DFT results

## clean InAs(111)B-2×2, reaction GaCl3(g) → GaCl2* + Cl* (dissociative adsorption) at two atoms of one trimer (bare As and bare As), 1.92 nm² cell
r²SCAN+rVV10 results
remark: not checked against measurements
adsorption energy of the reactant before it reacts (negative values mean binding): -1.03 eV
reaction energy ΔE, separated reactants → product: -0.45 eV

## (101) surface of α-cristobalite SiO2 with 4.9 Q³ silanols per nm², reaction O-Ta(NMe2)4* + H2O2 → O-Ta(NMe2)3(OOH)* + HNMe2 (co-reactant's ligand exchange; following O-H* + Ta(NMe2)5 → O-Ta(NMe2)4* + HNMe2; the grafted Ta is bonded to one O of the surface), calculated in a cell of 1.63 square nanometers
r²SCAN+rVV10 results
remark: not checked against measurements
ΔE_ads of the pre-reaction complex (negative when bound): -0.80 eV
reaction energy after byproduct desorption, relative to the separated reactants: -0.53 eV
energy of the separated products relative to the separated reactants for the best site identified: -0.93 eV
reaction energy from isolated reactants to adsorbed products (before desorption): -1.82 eV
energy cost of releasing the product molecule from the surface into the gas phase: 1.29 eV

## Si(100)-(2×1), with one H on each dimer atom, reaction Si-H* + SbCl3 → Si-SbCl2* + HCl (ligand exchange on a hydrogen-ended surface), 1.18 nm² cell
rev-vdW-DF2//r²SCAN+rVV10 results
remark: not checked against measurements
adsorption energy of the reactant before it reacts (negative values mean binding): -0.39 eV
net reaction energy including product desorption, from separated reactants to separated products: 0.07 eV
reaction energy from separated reactants to adsorbed products, before desorption: -0.01 eV
E_des (product): 0.08 eV

## mono-H-terminated Ge(111), one H per top-layer Ge, etch step (*Ge)GeI3 + I(g) → *Ge• + GeI4(g) (I• breaking the last Ge-Ge back bond), simulation cell with a 1.25 nm² cross-section parallel to the surface
HSE06-D3(BJ)//r²SCAN+rVV10 with a ωB97M-V cluster correction results
remark: not checked against measurements; without the halogen atom's spin-orbit coupling
ΔE_ads before reaction (negative if bound): -0.45 eV

## β-Si3N4(0001) with 6.0 OH and 6.0 NH per nm², etch step (*N)2(*NH)Si(OH) + H2O(g) → (*N)(*NH)Si(OH)2 + *NH (H2O breaking the Si-N back bond (to *N), with a neighbouring group of the surface as the proton's relay), 1.50 nm² cell
rev-vdW-DF2//r²SCAN+rVV10 results
remark: not checked against measurements; the surface is metastable, as it has a lower form
ΔE_ads prior to reaction (< 0 when bound): -0.58 eV
ΔE (separated reactants → product): 0.82 eV
E(product) − E(separated reactants) at the best site found: 0.07 eV

## surface-fluorinated α-Al2O3(0001), 15.3 F nm⁻², ligand transfer F* + BI3 → I* + BFI2, which hands I to a top Al atom (originally bonded to 3 O and 3 F), simulation cell with a 1.37 nm² cross-section parallel to the surface
ωB97M-V//r²SCAN+rVV10 results
remark: not checked against measurements
ΔE_ads before reaction (negative if bound): -0.46 eV
reaction energy from the separated reactants to the separated products, in the surface's lowest form found: 0.96 eV

## clean AlN(000-1)-(2×2) with Al adatoms, reaction AsH3(g) → AsH2* + H* (dissociative adsorption; AsH2 goes to the Al adatom and H to the N rest atom) at an adatom and the nearest rest atom (bare Al and bare N), cell cross-section 1.00 nm² parallel to the surface
ωB97M-V//r²SCAN+rVV10 results
remark: not checked against measurements
adsorption energy of the reactant before it reacts (negative values mean binding): -0.90 eV
reaction energy ΔE, separated reactants → product: -3.23 eV

## GaN(0001):F (3 F per 4 top Ga), ligand transfer F* + SiHCl(CH3)2 → Cl* + SiHF(CH3)2, which hands Cl to a top Ga atom (originally bonded to 3 N and 3 F), simulation cell with a 1.40 nm² cross-section parallel to the surface
HSE06-D3(BJ)//r²SCAN+rVV10 results
remark: not checked against measurements; the polar slab has an unscreened field
ΔE_ads before reaction (negative if bound): -1.69 eV
reaction energy from the separated reactants to the adsorbed products, before desorption: -2.04 eV
reaction energy from the separated reactants to the separated products, in the surface's lowest form found: -0.94 eV

## clean (-111) facet of monoclinic HfO2, reaction GaEt3 → GaEt2* + Et* (dissociative adsorption), cell cross-section 1.31 nm² parallel to the surface
RPBE//r²SCAN+rVV10 results
remark: not checked against measurements
adsorption energy of the reactant before it reacts (negative values mean binding): 0.23 eV
reaction energy ΔE, separated reactants → product: 0.52 eV
E(product, best site found) − E(separated reactants): 0.55 eV

## otherwise H-covered diamond(111), reaction H(g) + NH2* → NH* + H2(g) (abstraction by a radical) at a surface C atom, a neighbouring C bears H, 0.88 nm² cell
RPBE//r²SCAN+rVV10 results
remark: not checked against measurements
adsorption energy of the reactant before it reacts (negative values mean binding): 0.07 eV
net reaction energy including product desorption, from separated reactants to separated products: -0.39 eV
reaction energy from separated reactants to adsorbed products, before desorption: -0.39 eV
E_des (product): 0.00 eV

## clean (10-10)-oriented slab of wurtzite ZnO, ligand transfer O* + WOF4 → O-WOF3* + F*, which hands F to a top Zn atom (originally bonded to 3 O), simulation cell with a 1.34 nm² cross-section parallel to the surface
RPBE//r²SCAN+rVV10 results
remark: not checked against measurements
ΔE_ads before reaction (negative if bound): -1.06 eV
ΔE_rxn (separated reactants → product): -0.83 eV
best-site reaction energy, ΔEr, with the separated reactants as the zero of energy: -0.87 eV